DFT results

- low-density amorphous InGaZnO$_{4}$ (5.53 g/cm³), O atom (bonded to 1 In and 2 Ga; to 2 In and 2 Ga without the defect; 3.94 Å from the defect) at an O vacancy holding one H (charge -1; as H on metal; the missing O was bonded to 2 In, 1 Ga and 1 Zn; nearest metals Zn at 1.9 Å, Ga at 2.0 Å, In at 2.6 Å, In at 2.8 Å and Ga at 3.2 Å): DFT-r2SCAN (remark: not checked against measurements; a learned potential made the glass; metals trap two of the electrons, and in HSE06 such forms are almost never as stable as charge +1; without the cell's charged background, about 0.2 eV higher per unit of positive charge; with the core hole its sign may differ) initial-state O 1s binding energy relative to the average for oxygen in the defect-free film -0.05 eV, initial-state ΔBE(O 1s) vs. the same atom without the defect -0.11 eV